Within MACE-MPA-0 (machine-learned potential), CrS in P63/mmc (on the lattice of CrSe) is found to have a lowest optical phonon at the zone centre (negative if imaginary) of 73.67 cm⁻¹. rhombohedral Sb2Te3 (+2.4% [1-100]/[11-20] shear strain) was studied in DFT-LDA, where its lowest optical phonon at the zone centre (negative if imaginary) equals 50.97 cm⁻¹. Within HSE06 hybrid DFT, monoclinic In2GaAlP3Sb in Cm, #8 is found to have a lowest optical phonon at the zone centre (negative if imaginary) of 63.02 cm⁻¹. Within rVV10, V2HfWS8 in Pmm2 (on the lattice of V2TiWS8) is found to have a lowest optical phonon at the zone centre (negative if imaginary) of 23.69 cm⁻¹. Bi2ZrO5 in Cmc21 (on the lattice of Bi2TiO5) was studied in PET-OMat-S (machine-learned potential), where its lowest optical phonon at the zone centre (negative if imaginary) equals 67.18 cm⁻¹. orthorhombic yttrium zirconium scandium phosphide (Y2ZrScP2) in Immm, #71 (+0.8% equibiaxial strain in (001)) was studied in HSE06 hybrid DFT, where its lowest optical phonon at the zone centre (negative if imaginary) equals 126.2 cm⁻¹. rhombohedral Al5As3Bi2 in R3m, #160 was studied in DFT (PBEsol), where its lowest optical phonon at the zone centre (negative if imaginary) equals 27.82 cm⁻¹. tetragonal barium platinum oxide (Ba3PtO4) in I4/mmm, #139 was studied in DFT (PBEsol), where its lowest optical phonon at the zone centre (negative if imaginary) equals 12.17 cm⁻¹, its mean electronic relative permittivity equals 5.668, its long-wavelength refractive index (mean over directions) equals 2.381 and its birefringence (extraordinary less ordinary index) equals -0.239. tetragonal intermetallic LaCoAl6 in P4/mmm, #123 was studied in PET-OMAD-S (machine-learned potential), where its lowest optical phonon at the zone centre (negative if imaginary) equals 56.71 cm⁻¹. monoclinic Sn5SiAs6 in Cm, #8 was studied in PET-MAD-S 1.6+D3(BJ) (machine-learned potential), where its lowest optical phonon at the zone centre (negative if imaginary) equals 46.05 cm⁻¹. tetragonal rubidium mercury fluoride (Rb2HgF5) in P4/mmm, #123 was studied in DFT (PBEsol), where its lowest optical phonon at the zone centre (negative if imaginary) equals 11.51 cm⁻¹. Within r2SCAN meta-GGA, monoclinic lutetium tantalum sulfide (LuTaS4) in C2/c, #15 (uniaxial [001] strain of +0.5%) is found to have a lowest optical phonon at the zone centre (negative if imaginary) of 70.00 cm⁻¹. InAl3AsSb3 in Cm (at 2 GPa) was studied in r2SCAN meta-GGA, where its lowest optical phonon at the zone centre (negative if imaginary) equals 38.98 cm⁻¹. Within PET-MAD-S 1.6 (machine-learned potential), monoclinic zirconium carbide (Zr3C2) in C2/m, #12 is found to have a lowest optical phonon at the zone centre (negative if imaginary) of 158.2 cm⁻¹. Within r2SCAN meta-GGA, GaBAsSb in Pmm2 (remark: metallic, and in good metals electrons carry most of the heat; the lattice part leaves out scattering by electrons, so may be too high) is found to have a lowest optical phonon at the zone centre (negative if imaginary) of 81.71 cm⁻¹, a mean lattice thermal conductivity at 300 K of 39.96 W/(m K) and a mean lattice thermal conductivity at 300 K with a single isotope of each element of 41.47 W/(m K). orthorhombic LiGaSSe in I212121, #24 (-2% equibiaxial strain in (010)) was studied in SevenNet-0 (machine-learned potential), where its lowest optical phonon at the zone centre (negative if imaginary) equals 81.75 cm⁻¹. cubic intermetallic VZn3 in Fm-3m, #225 was studied in HISS, where its lowest optical phonon at the zone centre (negative if imaginary) equals 155.0 cm⁻¹. Within HSE06 hybrid DFT, orthorhombic silver lithium copper bromide (AgLiCu2Br4) in I222, #23 (lattice fixed to that of KLiCu2Br4) is found to have a lowest optical phonon at the zone centre (negative if imaginary) of -44.72 cm⁻¹. In3AlAs3P in R3m was studied in r2SCAN meta-GGA, where its lowest optical phonon at the zone centre (negative if imaginary) equals 39.29 cm⁻¹, its mean lattice thermal conductivity at 300 K equals 18.57 W/(m K), its lattice thermal conductivity across the c axis at 300 K equals 21.41 W/(m K) and its mean lattice thermal conductivity at 300 K with a single isotope of each element equals 18.60 W/(m K). Within HSE06 hybrid DFT, orthorhombic titanium germanide (Ti5Ge) in Cmmm, #65 (lattice fixed to that of Ti5Sn) is found to have a lowest optical phonon at the zone centre (negative if imaginary) of 138.3 cm⁻¹. monoclinic Sr6S5Se in C2/m, #12 (+1.5% equibiaxial strain in (001)) was studied in MACE-MPA-0 (machine-learned potential), where its lowest optical phonon at the zone centre (negative if imaginary) equals 84.39 cm⁻¹. Within DFT (PBEsol), tetragonal B2NP in P-4m2, #115 (+1% equibiaxial strain in (001)) is found to have a lowest optical phonon at the zone centre (negative if imaginary) of 400.2 cm⁻¹, a mean lattice thermal conductivity at 300 K of 94.34 W/(m K), a lattice thermal conductivity across the c axis at 300 K of 95.10 W/(m K), a lattice thermal conductivity along the c axis at 300 K of 92.82 W/(m K) and a mean lattice thermal conductivity at 300 K with a single isotope of each element of 99.61 W/(m K). Within SevenNet-l3i5 (machine-learned potential), trigonal BaZrSb2O8 in P-3m1, #164 is found to have a lowest optical phonon at the zone centre (negative if imaginary) of -63.09 cm⁻¹. Within HSE06 hybrid DFT, rutile SnO2 (biaxially strained by -3.6% in the (100) plane, cell otherwise fixed) is found to have a lowest optical phonon at the zone centre (negative if imaginary) of 112.6 cm⁻¹.